Computed values

Compound & Symmetry & System & Method & Remark & Result \\
\hline
TiAu2Al & P4/mmm & (110) surface, 4.3 Å film & MS0 & doubtful: it includes the strain energy of another functional's geometry & surface formation energy 1.30 J/m^2 \\
Na2CdSnO4 & P2/m & neutral O vacancy (next to 1 Cd, 3 Na and 2 Sn), 32-atom cell & r²SCAN & - & calculated widest band gap in the vicinity of the Fermi level 1.510 eV; calculated ε(lowest unoccupied) − ε(highest occupied) 1.510 eV \\
Y$_2$CF$_2$ & - & (11-20)-oriented slab, slab thickness of about 7 Å, surface indexed in the ordered cell & HSE & - & E$_{vac}$ − E$_{CBM}$ 1.50 eV \\
La2Rh3Zn & P63/mmc & - & r2SCAN+SOC & doubtful: it includes the strain energy of another functional's geometry & enthalpy of formation -0.70 eV atom⁻¹ \\
LaY2Pd9 & P4/mmm & neutral Pd interstitial, 24-atom cell & HISS & - & average DOS within approximately ±0.4 eV of the Fermi level 0.199 states/eV per atom \\
Ba$_3$LaS$_4$ & P2/c & - & vdW-DF2 & - & calculated band gap 0.00 eV \\
Pd$_7$InGe$_2$ & Fmmm & Sb at the Ge position, substitution level 1/6 & r²SCAN & - & substitutional energy 0.50 eV \\
Hg$_2$ZnCd$_7$S$_4$Se$_6$ & Cm & - & Stillinger-Weber (force field) & - & average volume per atom 26.1 Å³ per atom \\
Hf$_2$Zr$_2$CN & Cmmm & O at the N position, substitution level 1/4 & r2SCAN+D3(BJ) & - & substitutional energy -1.72 eV \\
Zr$_2$Zn$_3$ (100) surface & P4/mbm & t$_{film}$ = 12.9 Å & r²SCAN & - & surface formation energy 1.88 J/m^2 \\
Hf$_8$Al (101) surface & I4/mmm & t$_{film}$ = 7.8 Å & TASK & - & calculated band gap 0.00 eV \\
V2AuS4 & Imm2 & (110) surface, 6.1 Å film & rMS-RPBEl & - & calculated band gap 0.00 eV \\